{"compound": "CaAs (calcium arsenide)", "space_group": "No. 189", "system": "(10-10) slab, 4.5 Å thick film", "method": "DFT-r2SCAN", "surface energy per unit area [J/m2]": 0.93}
{"compound": "Ti2Nb2CN3 (110)", "space_group": "No. 99", "system": "6.5 Å thick film", "method": "DFT-HSE06", "density of states within about 0.2 eV of the Fermi energy [states/eV per atom]": 0.277}